Calculated properties

Compound, Symmetry, Functional, Bulk modulus [GPa]
BiSn, Fm-3m, DFT (PBEsol), 54
Ge2Si3Sn, P3m1, PET-MAD-S 1.6 (machine-learned potential), 69
monoclinic Ba2BiO6Ta, -, DFT (PBEsol), 134
K2LiSb, Cmcm, DFT (PBE), 15